First-principles data

r2SCAN with HSE06's shift gives amorphous Sb0.29Te0.71 (remark: a learned potential made the glass; this method failed a lab check: Tauc gap, between like materials) a theoretical Tauc gap of 0.621 eV.
r2SCAN+rVV10 predicts that amorphous C-Si-N-H (27 at.% Si, 11 at.% N and 7 at.% H, balance C, ρ = 2.098 g/cm³) (remark: a learned potential made the glass; this method failed its lab check; its conductivities tend to be low) has an Allen–Feldman thermal conductivity κAF at T = 600 K of 1.14 W/m·K.